Formula & Symmetry & Case & Theory & Remark & Result \\
\hline
L11-ordered AuCu & - & Cd at the Au position (CdAu), 1 in 16 & r²SCAN & - & density of states within about 0.4 eV of the Fermi energy 0.299 states/eV per atom \\
yuanjiangite (AuSn) & - & - & r2SCAN+SOC & - & density of states within about 0.4 eV of the Fermi energy 0.320 states/eV per atom \\
ScPt$_{2}$Zn & No. 194 & - & r2SCAN+SOC & - & density of states within about 0.4 eV of the Fermi energy 0.407 states/eV per atom \\
Cu$_{2}$TiTe$_{3}$ & - & two-dimensional crystal & HSE06 & - & density of states within about 0.4 eV of the Fermi energy 0.060 states/eV per atom \\
AuSnSb & No. 216 & neutral interstitial Cu (Cu$_\text{i}$), 24-atom cell & r²SCAN & - & density of states within about 0.4 eV of the Fermi energy 0.349 states/eV per atom \\
Sb$_{6}$S$_{2}$Se$_{2}$Te$_{5}$ & No. 2 & neutral Se antisite on the Sb site (SeSb) (next to 1 S), 30-atom cell & LDA & - & density of states within about 0.4 eV of the Fermi energy 0.173 states/eV per atom \\
Nb2W2S5Te3 & Cm & - & r2SCAN+D3(BJ) & - & density of states within about 0.4 eV of the Fermi energy 0.450 states/eV per atom \\
Ca$_{2}$Ir$_{3}$ZnGa$_{4}$ & No. 115 & - & r²SCAN & - & density of states within about 0.4 eV of the Fermi energy 0.436 states/eV per atom \\
Y$_{3}$Cu$_{2}$Al & No. 123 & neutral Al vacancy defect (VAl), 24-atom cell & r²SCAN & - & density of states within about 0.4 eV of the Fermi energy 0.709 states/eV per atom \\
famatinite (Cu$_{3}$SbS$_{4}$) & - & Ni at the Cu position (NiCu) (site 1 of 2), 1 in 12 & r²SCAN & - & density of states within about 0.4 eV of the Fermi energy 0.340 states/eV per atom \\
4Hb-tantalum(IV) sulfide & - & Au at the Ta position (AuTa) (site 1 of 2), 1 in 12 & rVV10 & - & density of states within about 0.4 eV of the Fermi energy 0.545 states/eV per atom \\
LaCuGa & No. 157 & Mg at the Cu position (MgCu) (next to 3 Ga and 6 La), 1 in 18 & HSE06 & - & density of states within about 0.4 eV of the Fermi energy 0.503 states/eV per atom \\
Ta$_{4}$AlSi & No. 124 & neutral Ta vacancy defect (VTa), 24-atom cell & r2SCAN-L & - & density of states within about 0.4 eV of the Fermi energy 0.568 states/eV per atom \\
Ag$_{3}$CuAl$_{3}$ & No. 107 & Pb at the Ag position (PbAg) (next to 4 Ag, 5 Al and 4 Cu), 1 in 15 & HSE06 & - & density of states within about 0.4 eV of the Fermi energy 0.285 states/eV per atom \\
TiMoNi$_{2}$Al$_{4}$ & No. 25 & neutral Al vacancy defect (VAl) (next to 4 Al, 2 Mo, 6 Ni and 2 Ti), 32-atom cell & HISS & - & density of states within about 0.4 eV of the Fermi energy 0.392 states/eV per atom \\
Ni$_{5}$O$_{8}$ & No. 12 & neutral Ni vacancy defect (VNi) (site 3 of 3), 26-atom cell & PBEsol & not the ground state; doubtful: the moment doesn't fit the electron count, so bands are partly filled on this k-mesh & density of states within about 0.4 eV of the Fermi energy 0.472 states/eV per atom; spin polarisation near the Fermi level 2.97 %; net spin magnetisation per cell 3.385 Bohr magnetons; largest on-site spin moment 1.019 Bohr magnetons \\